Simulation summary

At the r2SCAN level, VWC in P31m, trigonal shows a volume per atom of 11.6 Å³ per atom.
At the PBEsol level, Pb2H2O2ClBr in P3m1 shows a volume per atom of 19.0 Å³ per atom.
According to r2SCAN, GaIn₃PAs₃ in Cm, monoclinic has a volume per atom of 26.3 Å³ per atom.
According to LDA, Ba2SrNP in P4/mmm has a heat of formation of -1.00 eV/atom.
According to CAM-B3LYP, Rb2K2SeS in Pmn21 has a calculated band gap of 5.70 eV.
According to r2SCAN, K₂AuBi in Cmcm, orthorhombic has a highest zone-center phonon frequency of the computed cell of 151.7 1/cm.
According to r2SCAN, Ba₂SrMg in P4/mmm, tetragonal has a (ρλ)_ab of 25.79 10⁻¹⁶ Ω m² and a c-axis resistivity–mean free path product of 30.34 10⁻¹⁶ Ω m².
According to LAK, YTaAs in I4/mmm, tetragonal (remark: doubtful) has a density of states within about 0.4 eV of the Fermi energy of 0.516 states/eV per atom.
At the PBEsol+D3(BJ) level, Cd₂MgSTe₂ in P3m1, trigonal shows a m_e* of 0.12 m_e.
According to HSE06, Sc₄Hf₂AlInC₂ in I4/mmm, tetragonal has a polycrystalline longitudinal sound velocity of 6.341 km/s, a transverse sound velocity v_t of the polycrystalline aggregate of 3.980 km/s and a Debye temperature (elastic) of 496.5 K.
At the LAK level, AgCo2Al3 in P4/mmm shows a density of states within about 0.2 eV of the Fermi energy of 0.442 states/eV per atom.
At the PET-OMat-S (machine-learned potential) level, PdPt₂Pb₂ in R3̄m, rhombohedral shows a heat of formation of -0.14 eV/atom.
According to r2SCAN, C49 hafnium digermanide (biaxially strained by -4.5% in the (010) plane) has a distance from germanium to the furthest atom in its first coordination sphere of 2.844 Å and a strain along the (010) plane normal of 4.298 %.
At the r2SCAN level, indium orthoniobate in I4₁/a, tetragonal shows a heat of formation of -2.44 eV/atom.
At the PBEsol level, Mg₂AuAlTe₄ in I4̄2m, tetragonal shows a lowest Γ-point phonon frequency excluding acoustic modes (imaginary reported as negative) of 27.30 1/cm.
At the EAM (force field) level, TiCo₂Pt in P4/mmm, tetragonal (remark: doubtful: it relaxed to a cell whose proportions differ from the given one's by over 8%) shows a bulk modulus of 194 GPa.
According to BEEF-vdW, HfZr2S4Se2 in P-3m1 has a volume per atom of 25.6 Å³ per atom.
According to r2SCAN, Mg₅ZnSSe₂Te₃ in Pm, monoclinic has a static dielectric constant ε_0 of 7.8.
According to r2SCAN, TaRh₂B₄ in Immm, orthorhombic ([001] axis strained uniaxially by +1.5%) (remark: without LO-TO splitting) has a highest Γ-point phonon frequency of 722 1/cm.
According to AM05, Ti4GaN2S in P-6m2 has a density of states within about 0.2 eV of the Fermi energy of 0.491 states/eV per atom.
At the PBEsol level, BaRaTe₆ in P4̄, tetragonal shows a transverse sound velocity v_t of the polycrystalline aggregate of 1.748 km/s and a Debye temperature (elastic) of 178.5 K.
According to BEEF-vdW, InAl₃N₃As in P3m1, trigonal has a density of states within about 0.2 eV of the Fermi energy of 0.117 states/eV per atom.
According to r2SCAN, CdZn3Se3Te in Pmm2 (+2.4% uniaxial strain along [010], other dimensions held) has a lowest Γ-point phonon frequency excluding acoustic modes (imaginary reported as negative) of 46.81 1/cm.
According to SevenNet-l3i5 (machine-learned potential), Sr₂Co₂GaGe in P4mm, tetragonal (at the lattice parameters of Sr₂Ir₂GaGe) (remark: doubtful: it relaxed to a cell whose proportions differ from the given one's by over 8%; without LO-TO splitting) has a highest Γ-point phonon frequency of 243 1/cm.
At the PBEsol level, dinickel boride in I4/mcm, tetragonal (4.5 GPa) (remark: without LO-TO splitting) shows a highest Γ-point phonon frequency of 515 1/cm.
At the HSE06 level, Au₂ZnCl₄ in I4̄2m, tetragonal shows a heat of formation of -0.52 eV/atom.
At the r2SCAN level, LaZn₃In in I4mm, tetragonal shows a heat of formation of -0.42 eV/atom.
At the PBEsol level, MgPt₄ZnSb in P4/mmm, tetragonal shows a heat of formation of -0.50 eV/atom.
At the PBEsol+D3(BJ) level, InGa₃SbAs₃ in Pm, monoclinic (remark: doubtful: it includes the strain energy of another functional's geometry) shows a ΔH_mix relative to InGa₃Sb₄ (Pm) and InGa₃As₄ (Pm) of 2.768 meV atom⁻¹.
According to HSE12s, Ag₂ZnGeS₄ in I4̄2m, tetragonal has a m_e* of 0.21 m_e.
At the LAK level, HfTi2Mo in Immm shows a density of states within about 0.2 eV of the Fermi energy of 0.994 states/eV per atom and a ⟨v_F⟩ of 3.098 10⁵ m/s.
According to r2SCAN, Li₃VSe₂Te₂ in Cmm2, orthorhombic (at the lattice parameters of Li₃NbSe₂Te₂) has a lowest Γ-point phonon frequency excluding acoustic modes (imaginary reported as negative) of 37.09 1/cm.